First-principles data

| formula | symmetry | case | theory | remark | result |
|---|---|---|---|---|---|
| Ni2HfSnO6 | R3 | at 600 kelvin | r²SCAN+U | - | lattice heat conductivity 6.2 W m-1 K-1; isotopically pure lattice thermal conductivity 6.2 W m-1 K-1; lattice thermal conductivity of a polycrystal with 100 nm grains 3.9 W m-1 K-1; lattice thermal diffusivity 1.8 mm²/s; C_V/V 3.46 MJ/(m³ K); heat-capacity-weighted relative anharmonic linewidth (% of phonon frequency) 3.5 |
| CuSe2Cl | P2_1/c | - | r²SCAN with spin–orbit coupling | The undoped crystal's own electrons and holes change the coefficient by 10 μV/K or more up to 10¹⁸ per cm³ at 600 K and up to 10¹⁹ at 900 K, and the second set's often at heavier doping and lower temperature too. Those values, of which some even have their sign reversed, hang on the gap, and on giving electrons and holes the same relaxation time. r2SCAN usually makes a gap too narrow. HSE06 gives these bands a gap of 1.52 eV | n_i at 600 K 2.6e+17 cm^-3; n_i at 900 K 5.5e+18 cm^-3 |